DFT results

PBEsol gives Mn_4 cluster on uncovered β-Mo2N(001) (lowest in energy among the flat-lying isomers) a smallest Mn-Mn separation within the cluster of 2.49 Å, a minimum distance to surface N atoms of 1.90 Å, a net Bader charge of the cluster of 0.69 e, a sum of the Hirshfeld spin moments of the cluster atoms of 0.1 μ_B and an adhesion energy from a single-point free-cluster reference at the supported geometry (positive if bound) of 9.99 eV.
PBEsol predicts that a 5-atom Mn cluster on bare RuO2(110) (lowest flat-lying form) (remark: the slab's magnetism may be an artefact) has a smallest Mn-Mn separation within the cluster of 2.51 Å, a minimum distance to surface O atoms of 1.79 Å, a net Bader charge of the cluster of 4.64 e, a sum of the Hirshfeld spin moments of the cluster atoms of 4.8 μ_B and an adhesion energy from a single-point free-cluster reference at the supported geometry (positive if bound) of 15.93 eV.